Task: estimate the PBEsol on HSE06 geometries result for Be on Ga's site next to Fe on Ga's site in wurtzite GaN (space group P63mc) (charge 0, spin 3, about C1 symmetry, nucleus: Ga with 4 N at 1.94 to 1.96 Å, 3.22 Å from the atom with the most spin) (remark: a state with opposed spins is lower; not HSE06's ground state; not a gapped ground state in this method).
Answer: nuclear quadrupole coupling constant (NQCC) of gallium-69 1.87 MHz and net unpaired spin inside the atomic Voronoi polyhedron 0.015 electrons